First-principles data

LAK on r2SCAN geometries gives an O atom (bonded to 2 In and 1 Ga at 1.83 to 2.12 Å) in amorphous InGaZnO4 (cooled at 3 K/ps) (defect-free, quenched sample 2) (remark: such values missed their lab check; a learned potential made the glass) a ¹⁷O QCC (C_Q) of 5.22 MHz. HSE06 on r2SCAN geometries gives an O atom (bonded to 4 In at 2.11 to 2.35 Å) in a-In2O3 (sample 4, generated by quenching, no defect introduced) (remark: such values missed their lab check; a learned potential made the glass) a ¹⁷O QCC (C_Q) of 3.31 MHz. r²SCAN gives an O atom (bonded to 2 In, 1 Ga and 1 Zn; 2.88 Å from the defect) at interstitial H (charge -1; as a hydroxyl; nearest metals Ga at 2.4 Å, In at 2.6 Å, Ga at 2.6 Å, In at 3.0 Å and Zn at 3.1 Å) in amorphous oxide with a metal composition of In:Ga:Zn = 2:3:1 (remark: such values missed their lab check; a learned potential made the glass; metals trap two of the electrons, and in HSE06 such forms are almost never as stable as charge +1) a ¹⁷O QCC (C_Q) of 2.27 MHz and a η_Q of 0.68.